Calculated properties

- an isolated pair of neutral He and Sr atoms, lowest electronic state found, relative to the separate atoms: scalar-relativistic MP2 (remark: not checked against measurements) interaction energy at a separation of 0.3 Å 684.3 eV, interaction energy at a separation of 0.35 Å 496.3 eV, interaction energy at a separation of 0.4 Å 369.3 eV, interaction energy at a separation of 0.45 Å 277.7 eV, interaction energy at a separation of 0.5 Å 210.6 eV, interaction energy at a separation of 0.6 Å 125.3 eV
- single gas-phase pair of neutral Tc and In atoms, lowest-energy state found, with respect to the isolated atoms: scalar-relativistic MP2 (remark: not checked against measurements) interaction energy at a separation of 0.9 Å 359.1 eV, interaction energy at a separation of 1 Å 228.7 eV, interaction energy at a separation of 1.1 Å 149.4 eV, interaction energy at a separation of 1.2 Å 98.21 eV, interaction energy at a separation of 1.3 Å 64.63 eV, interaction energy at a separation of 1.4 Å 42.62 eV
- single gas-phase pair of neutral Li and Ga atoms, lowest-energy state found, with respect to the isolated atoms: scalar-relativistic CCSD(T) (remark: not checked against measurements) interaction energy at a separation of 0.3 Å 769.9 eV, interaction energy at a separation of 0.35 Å 530.5 eV, interaction energy at a separation of 0.4 Å 382.6 eV, interaction energy at a separation of 0.45 Å 285.2 eV, interaction energy at a separation of 0.5 Å 216.6 eV, interaction energy at a separation of 0.6 Å 127.3 eV
- an isolated pair of neutral Ir and Pt atoms, lowest electronic state found, relative to the separate atoms: scalar-relativistic r²SCAN (remark: not checked against measurements) interaction energy at a separation of 0.45 Å 7868.7 eV, interaction energy at a separation of 0.5 Å 5479.9 eV, interaction energy at a separation of 0.6 Å 2804.7 eV, interaction energy at a separation of 0.7 Å 1549.7 eV, interaction energy at a separation of 0.8 Å 891.5 eV, interaction energy at a separation of 0.9 Å 526.5 eV